DFT results

HSE gives the rubidium cadmium gold sulfide RbCdAuS₂ in Pcca a computed minimum vertical gap between the valence and conduction bands of 3.37 eV, a computed band gap with SOC of 2.90 eV and a computed lowest direct bandgap including spin-orbit interaction of 3.24 eV. As measured, RbCdAuS2 (orthorhombic) has a band gap of 2.81 eV.
r²SCAN predicts that the Ti-Au-Sn compound Ti₂AuSn in P4/mmm has a Fermi-level DOS including spin-orbit effects of 0.33 per eV per atom.
r²SCAN predicts that IrB in P63/mmc has a R(450 nm) of 45 %, a R(550 nm) of 45 %, a R(633 nm) of 44 % and a R(650 nm) of 45 %.
HSE gives Sr3Ca5Mn7TiO24 in Cm a computed band-gap energy of 2.0 eV.
r²SCAN predicts that the silver copper aluminum oxide AgCuAl₂O₄ in P6̄m2 has an occupation n_4d per Ag atom of 9.7, a band center ε_4d − E_VBM of occupied Ag states of -4.51 eV, an occupation n_3d per Cu atom of 9.6, a band center ε_3d − E_VBM of occupied Cu states of -1.66 eV, an occupation n_3p per Al atom of 0.7 and a band center ε_3p − E_VBM of occupied Al states of -5.88 eV.
r²SCAN gives Ba8Bi4O17 in I4mm a mh (∥ ab) of 0.50 m₀.
r²SCAN gives the Ca-Zn-Al compound Ca₂Zn₂Al₃ in C2/m a 46 component of the elastic stiffness tensor in Voigt notation of -6.5 GPa.
r²SCAN gives PuB12 in Fm-3m a shortest B–B distance of 1.71 Å and a shortest Pu–B bond length of 2.78 Å.